DFT results

At the WC level, D0a TaNi3 (-1.5% biaxial strain parallel to (001)) shows a density of states within about 0.2 eV of the Fermi level of 0.600 states/eV per atom.